Calculations on CrVZrN3 (P3m1) with PBEsol+DMFT yield a largest local d moment surviving at long times in the paramagnet of 2.380 μ_B and a largest instantaneous d-shell magnetic moment of 2.736 μ_B.
Calculations on V7Ta (I4/mmm) with PET-MAD-S 1.6 (machine-learned potential) yield an E_form of 0.0 eV/atom.
Calculations on BaSe2Mo2O11 (Cmc21) (+2.25% biaxial strain in the (010) plane, other dimensions held) with GGA-PBEsol yield an E_strained − E_unstrained of 6.063 meV/atom and a direction-averaged in-plane stress σ_ip (positive for tension) of 3.075 GPa.
With GGA-PBEsol, we obtain for AuNa2K3O2Te (P-4m2) a stiffness matrix element C13 of 15.10 GPa, a stiffness matrix element C33 of 70.41 GPa, a stiffness matrix element C44 of 6.19 GPa, a Poisson's ratio (Voigt–Reuss–Hill average) of 0.312, a polycrystalline longitudinal elastic wave velocity v_l of 3.444 km s⁻¹ and a speed of sound (shear waves, polycrystal) of 1.799 km s⁻¹.
With SCAN, we obtain for Au5Pd4 (C2/m) a density of states within about 0.2 eV of the Fermi energy of 0.518 states/eV per atom.
Calculations on CuCo7Ta3Ti (P3m1) with mBEEF (remark: doubtful: it includes the strain energy of another functional's geometry) yield an E_form of -0.1 eV/atom.
Experimentally, unstrained NbLiO3 (R3c) has a smallest direct gap of 4.3 eV (single crystal, 298 K, direct transition). With GW (G0W0 from HSE06), we obtain for ilmenite NbLiO3 (+2.25% uniaxial strain along [1-100], other dimensions held) a theoretical minimum vertical band gap of 6.321 eV.
With HSE, we obtain for hexagonal WO3 (P6/mmm) (+1.12% shear strain between [1-100] and [0001]) a mean distance to the closest neighbouring atom of 1.896 Å, a shortest O–X distance (X in the first shell) of 1.895 Å and a longest center-to-vertex distance in the O coordination polyhedron of 1.898 Å.